First-principles data

Calculations on layered hexagonal ZnO with Ge donors on 2.08% of the cation sublattice and compensating metal-site vacancies on 2.08% of it, flat layers imposed (fully relaxed Zn₄₆GeO₄₈ supercell, one special quasi-random structure) with r2SCAN (remark: not checked against measurements) yield an energy above the wurtzite phase of 103.5 meV per formula unit.